Computed values

Q: What does r²SCAN+rVV10 give for (Zn, W):Hf0.5Zr0.5O2, antipolar orthorhombic Pbca, Zn/(all cations) = 3.12%, W/(all cations) = 3.12% (stress-free, one quasi-random Hf15Zr15ZnWO64 cell)?
A: The effective number of nearest neighbors of W is 6.5, the average bond length lav of W is 1.981 Å, the effective number of nearest neighbors of O is 3.4 and the average bond length lav of O is 2.128 Å.

Q: What does r²SCAN+rVV10 give for non-polar orthorhombic (Pbcn) Hf0.5Zr0.5O2 with Sc on 12.5% of the cation sites and W on 6.25% of the cation sites (stress-free, one quasi-random Hf13Zr13Sc4W2O64 cell)?
A: The effective number of nearest neighbors of W is 5.3, the average bond length lav of W is 1.893 Å, the effective number of nearest neighbors of O is 2.8 and the average bond length lav of O is 2.063 Å.

Task: estimate the r²SCAN+rVV10 result for polar orthorhombic Hf0.5Zr0.5O2 (space group Pca2_1) with 6.25% of the cations replaced by La and 3.12% by W (stress-free, one quasi-random Zr15Hf14La2WO64 cell).
Answer: effective number of nearest neighbors of W 6.0, average bond length lav of W 1.958 Å, effective number of nearest neighbors of O 3.3 and average bond length lav of O 2.134 Å